Computed values

PBEsol gives Pb₃Hg₅S₈ (P3m1, #156) a calculated band gap E_g of 0.15 eV.
HSE06 gives TiSnPtS₆ (P3m1, #156) (remark: doubtful: it includes the strain energy of another functional's geometry) an E_form of -0.74 eV/atom.
r²SCAN+D3(BJ) predicts that Hf2ZrTiSe8 (P2) has a lattice parameter a of 6.144 angstrom, a b lattice parameter of 7.423 angstrom, a lattice constant c of 6.422 angstrom, a crystallographic density D_x of 6.394 g cm⁻³, an average nearest-neighbor distance of 2.613 angstrom and a lattice angle β of the conventional cell of 90.08 °.
TPSS gives Nb₃WAl₂B₂ (P3m1, #156) a volume of 14.8 Å³ per atom.
M06-SX gives CdHg3Te4 (Pmn21) (-0.75% biaxial strain in the (001) plane) a calculated band gap E_g of 0.47 eV.
HSE03 predicts that Y₄CNS₂ (P2/m, #10) (+1.6% biaxial strain in the (001) plane, other dimensions held) has a calculated band gap E_g of 0.00 eV.
mBEEF predicts that LaMnSbO₆ (P312, #149) has an orientationally averaged effective hole mass (harmonic average) of 2.954 m_0 and a max. atomic spin moment m_s of 2.804 μ_B.
r2SCAN gives MnFeSi (Cm, #8) a net magnetic moment μ of 0.00 μB per atom.
r2SCAN predicts that ZnCu₂In₂S₅ (P1, #1) has a volume of 20.9 Å³ per atom.
SevenNet-l3i5 (machine-learned potential) predicts that Hf2Co3Ni4 (C2/m) has a Voigt–Reuss–Hill shear modulus of 66.90 GPa, an E_VRH of 179.1 GPa, a polycrystalline Poisson's ratio ν (Hill average) of 0.338, a longitudinal acoustic velocity (polycrystalline average) of 4.969 km/s, a polycrystalline transverse sound velocity of 2.456 km/s and a Debye characteristic temperature from elastic data of 351.0 K.
PBEsol gives NiB4 (R-3m) a volume of 7.2 Å³ per atom.
mBEEF gives Mg₂Pt₂Ga (Immm, #71) (remark: doubtful: it includes the strain energy of another functional's geometry) an E_form of -0.91 eV/atom.